DFT results

| crystal | space group | case | theory | result |
|---|---|---|---|---|
| TaTi₄WRu₆ | Imm2 | - | PBEsol | DOS near E_F (about ±0.4 eV) 0.827 states/eV per atom; Ta₅WRu₆–Ti₅WRu₆ mixing energy (Immm endmembers as reference) 25.09 meV atom⁻¹ |
| SrMg₆Al₂ | P4/mmm | neutral point defect V_Mg (site 1 of 3), 72 atoms/cell | PBEsol | DOS near E_F (about ±0.4 eV) 0.464 states/eV per atom |